Calculations on MoO2Br2 adsorbed on Ru(0001) (clean surface) (1.01 nm² of surface per supercell) with rev-vdW-DF2//r2SCAN+rVV10 (remark: this method missed its lab check on desorption; the adsorbed molecule has a nearly broken bond) yield a molecular ΔE_ads (negative for binding) of -3.67 eV.